Computed values

Calculations on Mg4VO5 (I4/m) (start: r²SCAN) with G0W0@r2SCAN yield an E_g (G0W0/r2SCAN) of 3.58 eV, a smallest same-spin direct gap from G0W0 on top of r²SCAN of 3.58 eV, an exchange splitting of the conduction band minimum from G0W0 on top of r2SCAN of 0.00 eV and an exchange splitting of the valence band maximum from G₀W₀ on top of r²SCAN of 0.00 eV.

Calculations on PtCu2Y2Sr2BaO10 (#8) (start: r²SCAN) with G0W0@r2SCAN yield an E_g (G0W0/r2SCAN) of 3.06 eV, a smallest same-spin direct gap from G0W0 on top of r²SCAN of 3.22 eV, an exchange splitting of the conduction band minimum from G0W0 on top of r2SCAN of 0.09 eV and an exchange splitting of the valence band maximum from G₀W₀ on top of r²SCAN of 0.04 eV.

With G0W0@r2SCAN, we obtain for FeTiTaO6 (iron titanium tantalum oxide) (#102) (start: r²SCAN) an E_g (G0W0/r2SCAN) of 3.14 eV, a smallest same-spin direct gap from G0W0 on top of r²SCAN of 3.16 eV, an exchange splitting of the conduction band minimum from G0W0 on top of r2SCAN of 0.00 eV and an exchange splitting of the valence band maximum from G₀W₀ on top of r²SCAN of 0.00 eV.

With G0W0@r2SCAN, we obtain for CoMn2O4 (cobalt manganite) (#141) (start: r²SCAN) an E_g (G0W0/r2SCAN) of 1.76 eV, a smallest same-spin direct gap from G0W0 on top of r²SCAN of 1.77 eV, an exchange splitting of the conduction band minimum from G0W0 on top of r2SCAN of 0.00 eV and an exchange splitting of the valence band maximum from G₀W₀ on top of r²SCAN of 0.00 eV.

Calculations on NiGeB2O6 (#148) (start: r²SCAN) with G0W0@r2SCAN yield an E_g (G0W0/r2SCAN) of 6.11 eV, a smallest same-spin direct gap from G0W0 on top of r²SCAN of 6.12 eV, an exchange splitting of the conduction band minimum from G0W0 on top of r2SCAN of 0.07 eV and an exchange splitting of the valence band maximum from G₀W₀ on top of r²SCAN of 0.37 eV.

Calculations on CrF3 (chromium(III) fluoride) (#167) (start: r²SCAN) with G0W0@r2SCAN yield an E_g (G0W0/r2SCAN) of 5.93 eV, a smallest same-spin direct gap from G0W0 on top of r²SCAN of 5.95 eV, an exchange splitting of the conduction band minimum from G0W0 on top of r2SCAN of 0.00 eV and an exchange splitting of the valence band maximum from G₀W₀ on top of r²SCAN of 0.00 eV.

With G0W0@r2SCAN, we obtain for CaLa2CoO6 (calcium lanthanum cobalt oxide) (#148) (start: r²SCAN) an E_g (G0W0/r2SCAN) of 1.49 eV, a smallest same-spin direct gap from G0W0 on top of r²SCAN of 1.54 eV, an exchange splitting of the conduction band minimum from G0W0 on top of r2SCAN of 1.19 eV and an exchange splitting of the valence band maximum from G₀W₀ on top of r²SCAN of 0.63 eV.